DFT results

## LiO8 (P-1)
rVV10 results
near-Fermi-level density of states (DOS, window half-width ≈ 0.2 eV): 0.327 states/eV per atom
VRH shear modulus G: 12.13 GPa
Young's modulus (Voigt–Reuss–Hill average): 32.78 GPa
Poisson's ratio νH in the Hill approximation: 0.351

## Al2NP (P3m1)
r2SCAN+D3(BJ) results
calculated band-gap energy: 0.00 eV

## CuScSi (P63/mmc), -0.8% biaxial strain in the (0001) plane
HSE06 results
remark: without LO-TO splitting
highest-frequency Γ mode without LO–TO splitting: 362 1/cm

## Ni2PrSiGe (Cmcm)
HSE06 results
remark: not the ground state
magnetic moment: 0.43 μB/atom

## Ba2ScO3F (P4/nmm), -0.8% uniaxial strain along [001]
HSE06 results
lowest optical phonon frequency at Γ (imaginary shown as negative): 46.62 1/cm

## Hg5CdTe6 (P3m1), +1.6% uniaxial strain along [0001]
HSE06 results
total energy per atom referenced to zero strain: 1.523 meV/atom
stress along the uniaxial loading direction (positive for tension): 0.882 GPa

## SnNaBr3 (Cmc21), +1% biaxial strain in the (010) plane
r2SCAN+rVV10 results
remark: without LO-TO splitting
highest-frequency Γ mode without LO–TO splitting: 189 1/cm

## CuCdTeF (P4/nmm)
SCAN+rVV10 results
near-Fermi-level density of states (DOS, window half-width ≈ 0.2 eV): 0.249 states/eV per atom

## N2O (Pnma), at 1 GPa
HSE06+D3 results
calculated direct gap Eg,dir: 7.640 eV

## Rh6Li3Si2Ge (Immm)
PET-MAD-S 1.6 (machine-learned potential) results
isotropic aggregate VS: 3.503 km/s
elastic-constant Debye temperature TD: 504.7 K

## SnV2 (I4/mmm)
rVV10 results
cell volume per atom: 16.3 Å^3/atom

## MgPt2CaSr (Imm2), on the lattice of SrCaPt2Ga
PBEsol results
near-Fermi-level density of states (DOS, window half-width ≈ 0.2 eV): 0.407 states/eV per atom

## Sr2SbBr (R-3m)
LDA results
calculated band-gap energy: 0.76 eV

## BaAg2SiS2Te2 (C2)
PBEsol results
lowest optical phonon frequency at Γ (imaginary shown as negative): -35.94 1/cm

## Ag2P2O7 (C2/m)
PBEsol results
cell volume per atom: 12.7 Å^3/atom

## chalcopyrite CdSiP2, at 0.5 GPa
r2SCAN results
remark: without LO-TO splitting
highest-frequency Γ mode without LO–TO splitting: 483 1/cm

## LaCuNiP2 (I-4m2)
HSE06 results
remark: doubtful: it relaxed to a cell whose proportions differ from the given one's by over 8%
formation enthalpy: -0.95 eV per atom

## InGaB2N4 (I-42m), -0.8% biaxial strain in the (110) plane
r2SCAN+rVV10 results
calculated direct gap Eg,dir: 2.362 eV

## ordered PbS0.4Se0.6 (R3m)
rev-vdW-DF2 results
remark: doubtful: it relaxed to a cell whose proportions differ from the given one's by over 8%
calculated band-gap energy: 0.66 eV

## ZrMoW4 (F-43m)
PBEsol results
lowest optical phonon frequency at Γ (imaginary shown as negative): 105.6 1/cm

## niggliite (SnPt)
r2SCAN results
a-axis lattice constant: 4.136 angstrom
c-axis length: 5.477 angstrom
crystal density: 12.84 g/cm^3
⟨dNN⟩: 2.746 angstrom
minimum first-shell distance around Sn: 2.753 angstrom
d_max from Sn to its first coordination shell: 2.753 angstrom
expt.: a = 4.111, c = 5.446 Å (niggliite), density 13.18 g/cm³ (niggliite, nickeline group)

## PtSe2Br6 (P-1)
HSE06+D3(BJ) results
remark: doubtful
directionally averaged hole effective mass (harmonic mean): 0.787 m_0

## NiRuMoW (Pmmm)
LDA results
near-Fermi-level density of states (DOS, window half-width ≈ 0.2 eV): 0.602 states/eV per atom
average Fermi velocity: 4.926 10⁵ m/s

## PtCu3 (R-3m)
PBEsol results
remark: without LO-TO splitting
highest-frequency Γ mode without LO–TO splitting: 260 1/cm